## CsAlS2 in R-3m
DFT (PBEsol) results
hole effective mass (harmonic mean over directions): 0.572 m0